Computed values

| Compound | Space group | Case | Theory | Remark | Result | lab value |
|---|---|---|---|---|---|---|
| Ag7In5 | Imm2 | +2.4% uniaxial strain along [100] | PBEsol | - | cell volume per atom 19.2 Å3/atom | - |
| KLaSn2O6 | P4/mmm, no. 123 | at 2.5 GPa | PBEsol | - | cell volume per atom 13.2 Å3/atom | - |
| TiCoCuAl | Pmmm, no. 47 | on the lattice of TiCoPtAl | PBE | - | calculated band gap Eg 0.00 eV | - |
| ordered Ge0.625Si0.375 | P3m1, no. 156 | - | PBE0 | - | calculated band gap Eg 1.55 eV | - |
| ReSSe | - | sheet | PBEsol | doubtful | electron work function 4.26 eV | - |
| Pt2NiCuAl5 | P3m1, no. 156 | at 4.5 GPa | PBEsol | - | lattice parameter a 3.989 Å; cell length c 10.19 Å; mass per unit volume 7.656 g/cm3; average nearest-neighbour interatomic distance 2.434 Å; shortest Ni–neighbor distance in the first coordination shell 2.355 Å; first-shell Ni bond distance (max.) 2.932 Å | - |
| ordered Mg0.5Hg0.5S0.75Se0.25 | P3m1, no. 156 | - | PBEsol | doubtful: the gap is so narrow that the bands may be crossed or inverted | calculated band gap Eg 0.12 eV | - |
| Fe3CoPdNi | Amm2, no. 38 | -0.75% uniaxial strain along [001] | PBEsol | - | magnetization M 1.73 μB per atom | - |
| perovskite rubidium manganese fluoride | Pm-3m, no. 221 | - | SevenNet-0 (machine-learned potential) | - | bulk modulus B0 52 GPa | bulk modulus = 67.5 GPa (perovskite, 300 K, adiabatic, ultrasonic pulse) |
| TiNbCN | R3m, no. 160 | - | r²SCAN | - | ΔHf -1.25 eV atom⁻¹ | - |
| La4B2N5 | C2/m | - | PBEsol | - | cell volume per atom 14.6 Å3/atom | - |
| ordered Hg0.25Cd0.75S0.5Se0.5 | P3m1, no. 156 | +1% biaxial strain in the (0001) plane | PBEsol | without LO-TO splitting | highest optical phonon frequency at Γ 279 cm⁻¹ | - |
| cadmium chloride (CdCl2) | P63mc, no. 186 | - | PBE+D3(BJ) | - | lowest optical phonon frequency at Γ (imaginary shown as negative) 24.27 cm⁻¹; mean high-frequency relative permittivity 3.490; orientationally averaged refractive index in the long-wavelength limit 1.868; birefringence n∥ − n⊥ relative to the optic axis -0.174 | CdCl2 (R-3m): refractive index = 1.714 (at 589 nm, least principal value) |
| ordered CdSe0.5Te0.5 | P3m1, no. 156 | -0.8% biaxial strain in the (0001) plane | PET-OMat-S (machine-learned potential) | without LO-TO splitting | highest optical phonon frequency at Γ 165 cm⁻¹ | - |
| CaSrTi2O6 | P4mm | - | SevenNet-l3i5 (machine-learned potential) | - | ΔHf -3.12 eV atom⁻¹ | - |
| ordered Ge0.1Si0.9 | I-4m2, no. 119 | - | MACE-MPA-0 (machine-learned potential) | - | bulk modulus B0 84 GPa | - |